Simulation summary

Crystal & Space group & Theory & Result \\
\hline
AlCu2RuSc4 & R-3m & r2SCAN & mean Bader basin volume (Sc) 11.4 Å³; mean Bader basin volume (Ru) 27.8 Å³; mean Bader basin volume (Cu) 20.9 Å³; mean Bader basin volume (Al) 24.5 Å³ \\
GeMg2N4Sn & Pmn21 & r2SCAN & mean Bader basin volume (Mg) 5.3 Å³; mean Bader basin volume (Sn) 14.0 Å³; mean Bader basin volume (Ge) 9.0 Å³; mean Bader basin volume (N) 17.1 Å³ \\
CuFS & P-1 & r2SCAN & mean Bader basin volume (Cu) 10.5 Å³; mean Bader basin volume (S) 18.9 Å³; mean Bader basin volume (F) 12.9 Å³ \\
Al4Ga3PdSr2 & P-4m2 & r2SCAN & mean Bader basin volume (Sr) 19.0 Å³; mean Bader basin volume (Pd) 28.1 Å³; mean Bader basin volume (Ga) 29.0 Å³; mean Bader basin volume (Al) 13.6 Å³ \\